{"compound": "Sc3TiIr4", "space_group": "P4/mmm", "method": "BLYP", "remark": "doubtful: it includes the strain energy of another functional's geometry", "formation enthalpy [eV/atom]": -1.10}
{"compound": "(10-10)-oriented ordered LaPd2In0.5Al0.5 surface", "space_group": "P-3m1", "system": "3.9 Å thick", "method": "MS1", "remark": "doubtful: it includes the strain energy of another functional's geometry", "surface energy σ [J/m²]": 1.35}
{"compound": "CrWN2", "space_group": "Cm", "method": "OFR2", "DOS near EF (about ±0.4 eV) [states/eV per atom]": 0.405, "max. atomic spin moment ms [μB]": 2.541}
{"compound": "(100)-oriented YZrBi surface", "space_group": "P4/nmm", "system": "4.3 Å thick", "method": "r²SCAN", "DOS near EF (about ±0.2 eV) [states/eV per atom]": 1.429}
{"compound": "V3Mo2Ru", "space_group": "Cmmm", "system": "(010) surface, 19.2 Å film", "method": "r²SCAN", "electron work function [eV]": 4.56}
{"compound": "Ba2Ag4Bi3Sb", "space_group": "P-4m2", "system": "neutral barium vacancy (V_Ba), 30-atom supercell", "method": "r²SCAN", "DOS near EF (about ±0.4 eV) [states/eV per atom]": 0.402}
{"compound": "SnGe5Se3Te2S", "space_group": "Cm", "method": "HSE", "remark": "doubtful: it includes the strain energy of another functional's geometry", "enthalpy of mixing ΔH_mix from the Cm end members SnGe5Se3Te3 and SnGe5Se3S3 [meV per atom]": -2.151}
{"compound": "(001)-oriented RbSmC2O6 surface", "space_group": "C2/c", "system": "13.3 Å thick", "method": "r²SCAN", "net magnetization [μB/atom]": 0.50}
{"compound": "Ba2ScTaO6", "space_group": "Amm2", "system": "neutral Sc-on-Ba antisite, 30-atom cell, from the pure elements", "method": "GGA-PBEsol", "formation energy E_f [eV]": 0.70}
{"compound": "NbGa11Se18", "space_group": "P1", "method": "r²SCAN+D3(BJ)", "max. atomic spin moment ms [μB]": 1.224}
{"compound": "ordered Ge0.75Si0.25C", "space_group": "Cm", "method": "mBEEF", "calculated minimum direct band gap [eV]": 0.223}
{"compound": "Mn2CuAs2O8", "space_group": "P-1", "method": "vdW-DF2", "max. atomic spin moment ms [μB]": 4.351}
{"compound": "Mg4IrPtSn2", "space_group": "P-6m2", "system": "manganese atom occupying an iridium lattice site (Mn_Ir), 1 out of 4", "method": "r²SCAN", "lattice parameter a [Å]": 4.584, "unit cell dimension c [Å]": 8.578, "mean dopant–neighbour distance over the 11 closest atoms [Å]": 2.914, "atomic volume change ΔΩ/Ω0 [%]": 0.947}
{"compound": "ordered Ba0.5Ca0.5ZnSn", "space_group": "P-3m1", "method": "HSE", "remark": "doubtful: it includes the strain energy of another functional's geometry", "formation enthalpy [eV/atom]": -0.56}
{"compound": "Si5C3", "space_group": "P3m1", "method": "GFN1-xTB (tight binding)", "DOS near EF (about ±0.4 eV) [states/eV per atom]": 0.261}
{"compound": "La3Y12Sc", "space_group": "P4/mmm", "system": "Sr substituting for La (site 2 of 2), 1 in 6", "method": "GGA-PBEsol", "ΔE_sub [eV]": 0.61}
{"compound": "Y2Sc6O", "space_group": "Fm-3m", "system": "Hf substituting for Y, 1 in 8", "method": "GGA-PBEsol", "ΔE_sub [eV]": -0.07}
{"compound": "Ti4NbAl5", "space_group": "Cm", "system": "cadmium atom occupying an aluminum lattice site (Cd_Al) (next to 6 Al, 2 Nb and 4 Ti), 1 out of 15", "method": "PET-MAD-S 1.6 (machine-learned potential)", "ΔE_sub [eV]": 0.95}
{"compound": "Ti3Zn2N", "space_group": "P4132", "method": "GGA-PBEsol", "lowest ω_opt(Γ) (< 0 if imaginary) [cm⁻¹]": 120.6}
{"compound": "(10-10)-oriented Pd6Sb2P surface", "space_group": "P-62m", "system": "12.0 Å thick", "method": "HSE", "remark": "doubtful: it includes the strain energy of another functional's geometry", "surface energy σ [J/m²]": 0.68}
{"compound": "Ti6CoS2", "space_group": "P31m", "system": "neutral sulfur vacancy (V_S), 27-atom supercell", "method": "r²SCAN", "DOS near EF (about ±0.4 eV) [states/eV per atom]": 0.868}
{"compound": "(001)-oriented Au5Zn2Al2 surface", "space_group": "C2/m", "system": "10.4 Å thick", "method": "r²SCAN", "remark": "doubtful: the cells may differ in a second way, such as a distortion that only some of them made, so their differences needn't come from the stated change", "surface energy σ [J/m²]": 0.67}
{"compound": "MgZr2Au3", "space_group": "P4/mmm", "method": "HSE", "remark": "doubtful: it includes the strain energy of another functional's geometry", "formation enthalpy [eV/atom]": -0.52}
{"compound": "GeO", "system": "arsenic atom occupying an oxygen lattice site (As_O) in a sheet, x_As = 6.25%", "method": "GGA-PBEsol", "calculated widest DOS gap near the Fermi level EF [eV]": 1.771, "calculated HOMO-LUMO gap [eV]": 0.000}
{"compound": "ordered HgS0.4Te0.6", "space_group": "F222", "system": "iodine atom occupying a tellurium lattice site (I_Te) (site 1 of 2), 1 out of 9", "method": "r²SCAN", "calculated HOMO-LUMO gap [eV]": 0.000}
{"compound": "FeC6Sn2N6", "space_group": "P-3", "system": "sheet, thickness of 2 layers", "method": "LDA", "calculated minimum direct band gap [eV]": 3.611}
{"compound": "Zr3VTe8", "space_group": "R-3m", "system": "sheet, 1 ML", "method": "r²SCAN+D3(BJ)", "cleavage energy Ecl [J/m²]": 0.35}
{"compound": "CdHg2S3", "space_group": "I-4m2", "system": "neutral Hg vacancy, 30-atom cell, from the pure elements", "method": "GGA-PBEsol", "formation energy E_f [eV]": 2.64}
{"compound": "AuAg2Sn4", "space_group": "C2/m", "method": "SevenNet-0 (machine-learned potential)", "remark": "doubtful: it relaxed to a cell whose proportions differ from the given one's by over 8%", "isotropic shear modulus μ (Hill approximation) [GPa]": 6.02, "E_Hill [GPa]": 17.48, "ν (Hill average)": 0.453, "longitudinal sound speed in the polycrystalline material [km/s]": 2.813, "vt (polycrystal) [km/s]": 0.829, "θD from the mean sound velocity [K]": 97.45}
{"compound": "ordered Mg0.25Cd0.375Zn0.375S", "space_group": "Pm", "system": "neutral zinc-on-cadmium antisite defect (Zn_Cd) (site 1 of 3), 32-site supercell, all Δμ = 0 relative to the elemental phases", "method": "PET-MAD-S 1.6 (machine-learned potential)", "formation energy E_f [eV]": -0.33}
{"compound": "La3Ni2Si3", "space_group": "Cmcm", "method": "GGA-PBEsol", "remark": "without LO-TO splitting", "top zone-centre optical mode [cm⁻¹]": 403}
{"compound": "AgNi2IO6", "space_group": "R3", "system": "neutral nickel-on-silver antisite defect (Ni_Ag), 40-atom supercell", "method": "WC", "remark": "doubtful", "total magnetization of the cell [μB]": 9, "max. atomic spin moment ms [μB]": 1.511}